Calculations on Ag self-diffusion in bulk fcc Ag with RPBE (remark: the same calculation in r2SCAN missed its lab check) yield a migration barrier of the Ag vacancy of 0.52 eV and a migration barrier of the Ag self-interstitial of 0.07 eV.